First-principles data

compound & system & functional & distance from Ru to its nearest bonded H neighbour [Å] & maximum bond distance r_max(Ru–H) [Å] & length of the shortest ruthenium–ruthenium bond [Å] & longest Ru-Ru bond distance [Å] & d(Ru–P_ads) [Å] \\
\hline
Ru(0001), with a full layer of H in fcc hollows & surface Ru atom (bonded to 3 H and 9 Ru, and to P of the adsorbate; 0.3 Å above the adsorbate-free surface's top heavy atom) beside intact adsorbed PH3, coverage 0.99 per nm² & r2SCAN+rVV10 & 1.83 & 1.84 & 2.74 & 2.86 & 2.29 \\